Simulation summary

optB86b-vdW gives the SMoSe/SeMoS bilayer of Janus MoSSe in the AbA BcB configuration (stacking notation starts at the bottom, capitals mark anions) (remark: not checked against measurements) an absolute VBM position (referenced to the vacuum above) of -6.057 eV and a conduction band edge Ec relative to the vacuum level on the upper side of -4.749 eV. LDA gives an AbA BcB-stacked MoS2 bilayer at 0° twist (at 1 GPa vertical pressure, sites listed from the bottom up, capitals for anions) (remark: not checked against measurements) an absolute VBM position (referenced to the vacuum above) of -5.556 eV and a conduction band edge Ec relative to the vacuum level on the upper side of -4.496 eV. r2SCAN predicts that an SnS-type monolayer of GeS (relaxed from a polar start) (remark: not checked against measurements) has an absolute VBM position (referenced to the vacuum above) of -5.357 eV and a conduction band edge Ec relative to the vacuum level on the upper side of -3.302 eV. r2SCAN+rVV10 gives a 5-layer stack of WSe2 in AbA BcB CbC BcB AbA stacking (stacking notation starts at the bottom, capitals mark anions) (remark: not checked against measurements) an E_VBM(Γ) − E_vac (top side) of -5.026 eV, a share of the VBM partial charge density in layer 1 from the bottom of 5 %, a share of the VBM partial charge density in layer 2 from the bottom of 26 %, a share of the VBM partial charge density in layer 3 from the bottom of 40 %, a share of the VBM partial charge density in layer 4 from the bottom of 26 % and a share of the VBM partial charge density in layer 5 from the bottom of 5 %. r2SCAN+rVV10 predicts that a stack of MoS2, MoS2 and WS2 (bottom to top) in AbA BcB CbC stacking (sites lettered from the bottom, anions in capitals, strained to a common lattice) (remark: not checked against measurements) has an E_VBM(Γ) − E_vac (top side) of -5.532 eV, a share of the VBM partial charge density in layer 1 from the bottom of 13 %, a share of the VBM partial charge density in layer 2 from the bottom of 52 %, a share of the VBM partial charge density in layer 3 from the bottom of 34 %, a conduction band minimum at K relative to the top vacuum level of -4.411 eV and a layer 1 character of the conduction-band minimum (bottom layer = 1) of 100 %. rev-vdW-DF2 predicts that parallel-stacked bilayer InSe in the AbbA BccB configuration (stacking notation starts at the bottom, capitals mark anions) (remark: not checked against measurements) has an absolute VBM position (referenced to the vacuum above) of -5.848 eV and a conduction band edge Ec relative to the vacuum level on the upper side of -4.894 eV. rev-vdW-DF2 with spin-orbit coupling gives an antiparallel bilayer of GaSe in AbbA BaaB stacking (stacking notation starts at the bottom, capitals mark anions) (remark: not checked against measurements) an E_VBM − E_vac (top-side vacuum, k at 0.14 of Γ→K) of -5.662 eV, a share of the VBM partial charge density in layer 1 from the bottom of 50 %, a share of the VBM partial charge density in layer 2 from the bottom of 50 %, an energy of the conduction band bottom at the zone centre with the top-side vacuum level set to zero of -4.290 eV, a layer 1 character of the conduction-band minimum (bottom layer = 1) of 50 % and a layer 2 character of the conduction-band minimum (bottom layer = 1) of 50 %. HSE06 on r2SCAN+rVV10 geometries gives a 5-layer stack of BN in Ab Ba Ac Ba Ab stacking (stacking notation starts at the bottom, capitals mark anions) (remark: not checked against measurements) an E_VBM − E_vac (top-side vacuum, k at 0.95 of Γ→K) of -6.625 eV, a share of the VBM partial charge density in layer 1 from the bottom of 31 %, a share of the VBM partial charge density in layer 2 from the bottom of 19 %, a share of the VBM partial charge density in layer 3 from the bottom of 0.00 %, a share of the VBM partial charge density in layer 4 from the bottom of 19 % and a share of the VBM partial charge density in layer 5 from the bottom of 31 %. rev-vdW-DF2 with spin-orbit coupling gives a 3-layer stack of α-In2Se3 (fourfold side down) in AbBcA BcCaB CaAbC stacking (stacking notation starts at the bottom, capitals mark anions) (remark: not checked against measurements; rough, as the gap is nearly or fully closed) a VBM energy at 0.30 of the Γ→M path referenced to the vacuum level above of -6.458 eV, a share of the VBM partial charge density in layer 1 from the bottom of 0.00 %, a share of the VBM partial charge density in layer 2 from the bottom of 0.00 %, a share of the VBM partial charge density in layer 3 from the bottom of 100 %, an E_CBM at wave vector 0.15 × ΓK w.r.t. the vacuum above the top surface of -6.519 eV and a layer 1 character of the conduction-band minimum (bottom layer = 1) of 45 %. rev-vdW-DF2 with spin-orbit coupling predicts that a vertical heterostructure of bottom MoSe2 (AbA), middle WSe2 (BaB) and top WSe2 (AcA) monolayers (stacking written from the bottom layer up, anion sites capitalized, lattice mismatch fully accommodated by strain) (remark: not checked against measurements) has an absolute K-point VBM position (referenced to the vacuum above) of -5.083 eV, a share of the VBM partial charge density in layer 1 from the bottom of 0.00 %, a share of the VBM partial charge density in layer 2 from the bottom of 1 %, a share of the VBM partial charge density in layer 3 from the bottom of 99 %, an E_CBM at wave vector 0.56 × ΓK w.r.t. the vacuum above the top surface of -4.181 eV and a layer 1 character of the conduction-band minimum (bottom layer = 1) of 46 %. PBEsol predicts that an α-In2Se3-type monolayer of In2S3 (at -1% biaxial strain, relaxed from a polar start, fourfold metal below and sixfold above) (remark: not checked against measurements; another form is lower than the polar one) has an absolute VBM position (referenced to the vacuum above) of -6.975 eV and a conduction band edge Ec relative to the vacuum level on the upper side of -5.770 eV. rev-vdW-DF2 gives a 5-layer stack of WS2 in AbA BcB CbC BcB AbA stacking (sites lettered from the bottom, anions in capitals) (remark: not checked against measurements) an absolute VBM position (referenced to the vacuum above) of -5.313 eV and a conduction band edge Ec relative to the vacuum level on the upper side of -4.245 eV.